Calculated properties

We ran DFT-r2SCAN on Pd solute at the Σ7(321)[-111] STGB of fcc Cu (substituting for Cu 1.8 Å from the boundary plane, one solute atom per 0.96 nm²) (remark: this method missed its lab check) and found that its segregation energy from a substitutional site in bulk Cu (negative if bound) is -0.18 eV.